Computed values

SrZrO3/BaSn0.75Ge0.25O3 heterostructure grown on SrZrO3(001) by a dielectric-dependent hybrid with spin–orbit coupling (remark: this method failed a lab check: barrier for electrons) -> electron barrier from the first layer into the second -3.328 eV
InAlAs (75% In)/InGaAs (87.5% In) heterostructure grown on InP(001) by HSE06 with spin–orbit coupling -> electron barrier from the first layer into the second -0.339 eV, hole barrier from the first layer into the second -0.170 eV, calculated first layer's gap 0.878 eV, calculated second layer's gap 0.369 eV